- MgMn2Cl6 in C2/m, sheet, 1 layer: r²SCAN (remark: not the ground state; doubtful: it includes the strain energy of another functional's geometry) energy of formation -1.80 eV per atom
- SnCdCl6(11-20) surface in No. 148, 9.4 Å thin film: r²SCAN ionization potential 7.84 eV